Q: What does PBE give for HfZn4SiO8 (I-4) (remark: doubtful: it includes the strain energy of another functional's geometry)?
A: The E_f is -2.1 eV atom⁻¹.

Q: What does PET-OMat-S (machine-learned potential) give for Cd4SSeTe2 (Pm) (remark: doubtful: it includes the strain energy of another functional's geometry)?
A: The E_f is -0.4 eV atom⁻¹.

Q: What does rSCAN give for Sn2Ag3Au3 (Pmm2) (remark: doubtful: it includes the strain energy of another functional's geometry)?
A: The E_f is 0.0 eV atom⁻¹.

Q: What does r²SCAN give for SnSi5 (Amm2)?
A: The E_f is 0.1 eV atom⁻¹.

Task: estimate the PBE result for Y2HfTiO7 (C2/m) (C2/m order with 0% unlike pairs).
Answer: E_f -3.5 eV atom⁻¹

Task: estimate the MACE-MPA-0 (machine-learned potential) result for Al2GaPt2 (P3m1).
Answer: E_f -0.9 eV atom⁻¹

Q: What does PBE give for Ti2ZrPb3O9 (P4/mmm)?
A: The E_f is -2.3 eV atom⁻¹.

Task: estimate the PET-MAD-S 1.6 (machine-learned potential) result for SnSiC2 (I-42d).
Answer: E_f 0.2 eV atom⁻¹